DFT-LDA run on ZrClF (space group P63/mmc) finished: ρ_calc = 3.752 g cm⁻³, mean nearest-neighbour distance = 2.199 Å, lattice constant a = 4.234 Å, unit cell dimension c = 8.303 Å, average Zr-site bond length (2 nearest neighbors) = 2.076 Å
GGA-PBEsol run on SnSi3O8 (space group C2) finished: ρ_calc = 2.929 g cm⁻³, mean nearest-neighbour distance = 1.651 Å, lattice constant a = 7.219 Å, unit cell dimension b = 7.182 Å, unit cell dimension c = 7.238 Å, interaxial angle β in the conventional cell = 90.41 deg
GGA-PBEsol run on MgHg4S4Se (space group R3m) finished: ρ_calc = 6.712 g cm⁻³, mean nearest-neighbour distance = 2.531 Å, lattice constant a = 4.170 Å, unit cell dimension c = 50.95 Å, average Hg-site bond length (4 nearest neighbors) = 2.571 Å
DFT-LDA run on NiCu2Hg (space group P4/mmm) finished: ρ_calc = 12.68 g cm⁻³, mean nearest-neighbour distance = 2.597 Å, lattice constant a = 3.673 Å, unit cell dimension c = 3.751 Å, average Hg-site bond length (12 nearest neighbors) = 2.616 Å
GGA-PBE run on R8 Si (space group R-3) finished: ρ_calc = 2.561 g cm⁻³, mean nearest-neighbour distance = 2.366 Å, lattice constant a = 9.442 Å, unit cell dimension c = 5.660 Å, average Si-site bond length (4 nearest neighbors) = 2.383 Å; vs experiment: Si (cubic, Fd-3m): density = 2.33 g/cm³ (298 K)
GGA-PBE run on Ga2AlP2Sb (space group P3m1) finished: ρ_calc = 4.061 g cm⁻³, mean nearest-neighbour distance = 2.430 Å, lattice constant a = 4.065 Å, unit cell dimension c = 10.00 Å, average Sb-site bond length (4 nearest neighbors) = 2.610 Å
GGA-PBEsol run on Ni4TiSiO8 (space group F-43m), -0.8% uniaxial strain along [001] finished: ρ_calc = 5.402 g cm⁻³, mean nearest-neighbour distance = 1.820 Å, shortest O–neighbor distance in the first coordination shell = 1.672 Å, first-shell O bond distance (max.) = 2.002 Å, mean lateral strain ε_lat = 0.276 %
GGA-PBE run on FeIrPdNi (space group Pmmm) finished: ρ_calc = 12.84 g cm⁻³, mean nearest-neighbour distance = 2.620 Å, lattice constant a = 3.594 Å, unit cell dimension b = 3.814 Å, unit cell dimension c = 3.900 Å, average Ir-site bond length (12 nearest neighbors) = 2.666 Å
GGA-PBEsol run on ScGaSb2 (space group P3m1) finished: ρ_calc = 4.707 g cm⁻³, mean nearest-neighbour distance = 2.714 Å, lattice constant a = 4.391 Å, unit cell dimension c = 15.13 Å, average Sb-site bond length (4 nearest neighbors) = 2.743 Å
GGA-PBE run on YLuO3 (space group R32) finished: ρ_calc = 7.194 g cm⁻³, mean nearest-neighbour distance = 2.224 Å, lattice constant a = 5.746 Å, unit cell dimension c = 15.11 Å, average Y-site bond length (6 nearest neighbors) = 2.300 Å
GGA-PBE run on NaAlH4 (space group I-4m2) finished: ρ_calc = 1.226 g cm⁻³, mean nearest-neighbour distance = 1.786 Å, lattice constant a = 6.649 Å, unit cell dimension c = 3.309 Å, average Na-site bond length (8 nearest neighbors) = 2.504 Å; vs experiment: NaAlH4 (tetragonal, I41/a): density = 1.28 g/cm³
PBE+D3(BJ) run on In4SeS3 (space group P3m1) finished: ρ_calc = 4.855 g cm⁻³, mean nearest-neighbour distance = 2.565 Å, lattice constant a = 3.917 Å, unit cell dimension c = 16.33 Å, average In-site bond length (4 nearest neighbors) = 2.623 Å